Computed values

otherwise H-covered Si(001)-2×1, band of the symmetric Ge-H stretch of GeH3 bonded to Ge (one mode per cell) at the reacting site after the step GeH4(g) → GeH3* + H* (at the two atoms of one dimer (bare Si and bare Ge)), 2.4 nm² cell | rev-vdW-DF2 (remark: not checked against measurements; the product may have lower forms) | infrared intensity (per cell, field normal to the surface) 29 km/mol